Computed values

r²SCAN with semicore states predicts that an O atom (bonded to 5 In at 2.23 to 2.43 Å) in non-crystalline In-Zn oxide of metal composition In:Zn = 2:1 (non-defective cell, melt-quench realization 2) (remark: such values missed their lab check; a learned potential made the glass) has a ¹⁷O C_Q of 2.90 MHz.